DFT results

Within DFT-r2SCAN, an Rh atom dissolved interstitially in amorphous SiO2 (for q = 0, averaged over cells with only the lowest-energy site of each counted) (remark: this method missed its lab check; a learned potential made the glass) is found to have a distance from Rh to its nearest atom of 2.03 Å.

The reaction N-H* + Hf(OiPr)4 → N-Hf(OiPr)3* + iPrOH (Hf(OiPr)4 = tetraisopropoxohafnium) at a full inhibitor layer of acetic acid (bound by AcOH + NH2* → C2H3O2* + NH3; 4.3 per nm²), less one molecule per cell, on amorphous Si3N4 with 4.3×10¹⁴ cm⁻² NH2 and 4.3×10¹⁴ cm⁻² NH (1.16 nm² supercell, gas pressure 10 Pa) was studied in transition-state theory on ωB97M-V//r²SCAN+rVV10 (remark: not checked against measurements; crowded by its periodic images; its edge-sharing tetrahedra may be unusually reactive; one patch of a glass that a learned potential made; the slab has a lower form; with estimated vibrations), where its Arrhenius activation energy of the reaction from the adsorbed state (250 °C) equals 1.04 eV and its log10 of the rate constant of the reaction from the adsorbed state in s⁻¹ (250 °C) equals 3.1.

the gas-phase dipolar dissociation e⁻ + Co(CO)2(NO)(PH3) → Co(CO)2(NO)⁻ + PH3⁺ + e⁻ was studied in r²SCAN-D4//ωB97X-D3(BJ) (remark: not checked against measurements), where its thermochemical threshold energy at 0 K equals 9.21 eV.

Pt(CH2)(CH3)(CO)2 adsorbed on Si-terminated PtSi(011) (axes b < a < c) was studied in rev-vdW-DF2 (remark: this method missed its lab check), where its formation energy (against Pt(s), CH4(g), H2O(g) and H2(g)) equals 4.71 eV.

the second transition state in the aqueous cleavage of the Hf-O bond of Hf(OH)3-OZr(OH)3 (a cluster model of doped or mixed HfO2) by HF with H3O⁺ (3 further explicit waters, etchant at 1 mol/L, its parts already together, a path on which the metal first binds the new group; at this point: 2 H transfers) was studied in ωB97M-V/SMD//B3LYP-D4, where its Hf-O Wiberg bond order (bond to the leaving group) equals 0.61, its intrinsic atomic orbital charge on the central Hf equals 1.79 e and its intrinsic atomic orbital charge on the leaving O equals -0.84 e.

Within scalar-relativistic r²SCAN, the Be–Be pair (neutral atoms, isolated) (lowest-energy electronic state found) is found to have a highest occupied orbital energy (0.25 Å apart) of -8.76 eV, a highest occupied orbital energy (0.3 Å apart) of -8.07 eV, a highest occupied orbital energy (0.35 Å apart) of -7.57 eV, a highest occupied orbital energy (0.4 Å apart) of -7.21 eV, a highest occupied orbital energy (0.45 Å apart) of -6.92 eV and a highest occupied orbital energy (0.5 Å apart) of -6.70 eV.

Within HSE06 (partly with r²SCAN force constants) + T-matrix and Boltzmann transport, a molybdenum-for-boron substitution (MoB) in cubic boron arsenide (defects of charge -1 at 1 × 10²⁰ cm⁻³, no scattering by free electrons or holes) (remark: the same calculation in r2SCAN missed its lab check on dopants that give free carriers; from a small supercell, whose images affect the defect strongly) is found to have a mean phonon-defect scattering rate (1.5 THz) of 0.84 ns⁻¹, a mean phonon-defect scattering rate (2 THz) of 3.9 ns⁻¹, a mean phonon-defect scattering rate (3 THz) of 250 ns⁻¹, a mean phonon-defect scattering rate (4 THz) of 96 ns⁻¹, a mean phonon-defect scattering rate (6 THz) of 86 ns⁻¹ and a mean phonon-defect scattering rate (8 THz) of 43 ns⁻¹.

EtCpH* on Ru(0001) (EtCpH: 1-ethylcyclopentadiene) was studied in r²SCAN+rVV10//rev-vdW-DF2 (remark: the same calculation in rev-vdW-DF2 missed its lab check on binding energies), where its harmonic free energy of adsorption at 10 Pa (200 °C) equals -1.48 eV, its harmonic free energy of adsorption at 10 Pa (300 °C) equals -1.18 eV and its harmonic free energy of adsorption at 10 Pa (400 °C) equals -0.89 eV.

Within HSE06 on r²SCAN+rVV10 geometries, layered hexagonal (held flat) Al0.67Sc0.33N with Ga on 8.33% of the cation sites (clamped to the wurtzite phase's (0001) plane at -1% biaxial strain, one quasi-random Al28Sc16Ga4N48 cell) (remark: this method missed its lab check) is found to have a theoretical band gap (counting any defect levels) of 2.67 eV.

Within harmonic transition-state theory on RPBE//rev-vdW-DF2, the reaction CH3C(CH)C(CH2)CH3* → CH3C(C)C(CH2)CH3* + H* on Ru/Si-terminated CsCl-type RuSi(110) is found to have a log10 of the forward rate constant in s⁻¹ (200 °C) of 8.5, a log10 of the forward rate constant in s⁻¹ (300 °C) of 9.6, a log10 of the forward rate constant in s⁻¹ (400 °C) of 10.3 and a log10 of the backward rate constant in s⁻¹ (300 °C, per site at unit coverages) of 10.3.

Within TASK on r²SCAN geometries, 3C-SiC (F-43m) with N on 1.56% of the Si sites (7.6×10²⁰ cm⁻³) (periodic array of neutral dopants, at the undoped r2SCAN lattice, site symmetry 3m, no spin-orbit coupling) (remark: not checked against measurements; one dopant per cell can't show mixed charge states) is found to have a number of free carriers per dopant in the host's bands of 0.00.

Within r²SCAN on PBEsol geometries, randomly distributed substitutional Al on W sites in tungsten (No. 229) (c = 12.0/100 per lattice site) is found to have a rough share of the projected density of states at the Fermi level (on W) of 100 % and a rough share of the projected density of states at the Fermi level (on Al) of 0.0 %.